First-principles data

| Formula | Symmetry | System | Method | Remark | Result |
|---|---|---|---|---|---|
| Pt3TeSe5 | P3m1 | +2.4% biaxial strain in the (0001) plane, other dimensions held | LDA | - | mean density of states in a window of roughly ±0.2 eV centred on EF 0.355 states/eV per atom |
| AuNiSn2 | P-3m1 | on the lattice of PdNiSn2 | revTPSS | - | mean density of states in a window of roughly ±0.2 eV centred on EF 0.397 states/eV per atom; average Fermi velocity 8.124 10⁵ m/s |
| InSbTe3 | R3m | - | PBEsol+D3(BJ) | doubtful | mean density of states in a window of roughly ±0.2 eV centred on EF 0.166 states/eV per atom |
| Hg2AsCl | P3m1 | - | PW91 | - | mean density of states in a window of roughly ±0.2 eV centred on EF 0.280 states/eV per atom; average Fermi velocity 6.698 10⁵ m/s |
| AuBiH4 | Cmmm | - | LDA (VWN) | - | mean density of states in a window of roughly ±0.2 eV centred on EF 0.258 states/eV per atom |
| K2NiF4-type SRO214 | - | +3% biaxial strain in (100), no Poisson relaxation | PBE | - | mean density of states in a window of roughly ±0.2 eV centred on EF 0.502 states/eV per atom; spin polarisation near the Fermi level 13.59 %; mean in-plane normal stress in the tension-positive convention 7.270 GPa |
| LiCaGa | P-6m2 | biaxial ε∥ = -1.6%, (0001) plane | r2SCAN | doubtful | mean density of states in a window of roughly ±0.2 eV centred on EF 0.802 states/eV per atom; E_strained − E_unstrained 3.332 meV/atom |
| HfMoS3Te | P3m1 | - | PBEsol | - | mean density of states in a window of roughly ±0.2 eV centred on EF 0.575 states/eV per atom |
| vanadium(IV) telluride | - | 2D sheet | PBE | doubtful | mean density of states in a window of roughly ±0.2 eV centred on EF 0.607 states/eV per atom; spin polarisation near the Fermi level 7.41 % |
| Sn3In | Pm-3m | - | PBE | - | mean density of states in a window of roughly ±0.2 eV centred on EF 0.547 states/eV per atom; average Fermi velocity 9.333 10⁵ m/s |
| TiWN | P3m1 | fixed TiWC cell | r2SCAN | - | mean density of states in a window of roughly ±0.2 eV centred on EF 0.457 states/eV per atom; average Fermi velocity 5.176 10⁵ m/s |
| RhCo3 | Cmmm | - | RPBE | - | mean density of states in a window of roughly ±0.2 eV centred on EF 1.290 states/eV per atom; average Fermi velocity 2.794 10⁵ m/s; spin polarisation near the Fermi level -61.99 %; largest local magnetic moment (spin contribution) 1.852 Bohr magnetons |
| tungsten digermanide | I4/mmm | biaxial ε∥ = +1%, (100) plane | PBEsol | - | mean density of states in a window of roughly ±0.2 eV centred on EF 0.299 states/eV per atom; average Fermi velocity 4.764 10⁵ m/s; E_strained − E_unstrained 3.326 meV/atom; mean in-plane normal stress in the tension-positive convention 3.652 GPa |
| Sc4IrPtGa2 | R-3m | +1.6% biaxial strain in (0001), no Poisson relaxation | PBEsol | - | mean density of states in a window of roughly ±0.2 eV centred on EF 0.498 states/eV per atom; E_strained − E_unstrained 7.088 meV/atom; mean in-plane normal stress in the tension-positive convention 4.249 GPa |
| WNbTe4 | - | 2D sheet | LDA | - | mean density of states in a window of roughly ±0.2 eV centred on EF 0.393 states/eV per atom |
| Cd3PAs | P3m1 | under 2 GPa pressure | TPSS | - | mean density of states in a window of roughly ±0.2 eV centred on EF 0.172 states/eV per atom |
| NbWGeSi3 | Amm2 | - | PW91 | - | mean density of states in a window of roughly ±0.2 eV centred on EF 0.265 states/eV per atom |
| Fe2CoNi | P4/mmm | under uniaxial strain of +0.5% in the [001] direction | PBEsol | - | mean density of states in a window of roughly ±0.2 eV centred on EF 1.188 states/eV per atom; average Fermi velocity 2.306 10⁵ m/s; spin polarisation near the Fermi level -76.16 %; largest local magnetic moment (spin contribution) 2.664 Bohr magnetons; E_strained − E_unstrained 0.047 meV/atom; σ (uniaxial, tension positive) 0.355 GPa |
| Sr2ZrNbO6 | P4/mmm | P4/mmm symmetry prior to optimization | PBE | - | mean density of states in a window of roughly ±0.2 eV centred on EF 0.257 states/eV per atom |
| WMoRh6 | P-6m2 | - | PBEsol | - | mean density of states in a window of roughly ±0.2 eV centred on EF 0.776 states/eV per atom |
| Ga2S2Se | P-3m1 | - | r²SCAN+rVV10 | - | mean density of states in a window of roughly ±0.2 eV centred on EF 0.317 states/eV per atom |
| Hf2TiSe4Te2 | P3m1 | biaxial ε∥ = +1.6%, (0001) plane | r²SCAN+D3(BJ) | doubtful | mean density of states in a window of roughly ±0.2 eV centred on EF 0.115 states/eV per atom |
| ZrMoS4 | P-6m2 | under uniaxial strain of +0.8% in the [0001] direction | LDA | doubtful | mean density of states in a window of roughly ±0.2 eV centred on EF 0.181 states/eV per atom |
| Cr3GaB4 | Pmmm | biaxial ε∥ = +2.4%, (001) plane | revTPSS | - | mean density of states in a window of roughly ±0.2 eV centred on EF 0.554 states/eV per atom; E_strained − E_unstrained 16.16 meV/atom; mean in-plane normal stress in the tension-positive convention 12.39 GPa |
| Sn2Si2CGe3 | R3m | - | SCAN | - | mean density of states in a window of roughly ±0.2 eV centred on EF 0.164 states/eV per atom |
| TaAsF | P3m1 | fixed TaPF cell | rev-vdW-DF2 | - | mean density of states in a window of roughly ±0.2 eV centred on EF 0.731 states/eV per atom; average Fermi velocity 3.357 10⁵ m/s |
| B2 PtAl | - | - | PBEsol | - | mean density of states in a window of roughly ±0.2 eV centred on EF 0.331 states/eV per atom; average Fermi velocity 10.07 10⁵ m/s |
| Fe4Ni | Fmmm | - | WC | - | mean density of states in a window of roughly ±0.2 eV centred on EF 1.035 states/eV per atom; spin polarisation near the Fermi level 2.36 %; largest local magnetic moment (spin contribution) 2.431 Bohr magnetons |
| Ta2Se5 | I4/mmm | - | PBE | - | mean density of states in a window of roughly ±0.2 eV centred on EF 0.512 states/eV per atom |
| SbNiS3 | C2/m | under 4.5 GPa pressure | r²SCAN+rVV10 | - | mean density of states in a window of roughly ±0.2 eV centred on EF 0.398 states/eV per atom |
| TaCdSe2 | P-6m2 | - | PBE+SOC | - | mean density of states in a window of roughly ±0.2 eV centred on EF 0.600 states/eV per atom; average Fermi velocity 4.069 10⁵ m/s |
| ZnAl | Cm | +0.5% biaxial strain in the (001) plane | PBE | - | mean density of states in a window of roughly ±0.2 eV centred on EF 0.314 states/eV per atom; E_strained − E_unstrained 0.202 meV/atom; mean in-plane normal stress in the tension-positive convention 0.157 GPa |